Simulation summary

ZrSe$_{3}$(001) [P2$_{1}$/m]/BN(0001) [P6$_{3}$/mmc] interface by r2SCAN+rVV10 with HSE06 band edges => E$_{v}$(ZrSe$_{3}$) - E$_{v}$(BN) 1.07 eV, E$_{c}$(ZrSe$_{3}$) - E$_{c}$(BN) -3.50 eV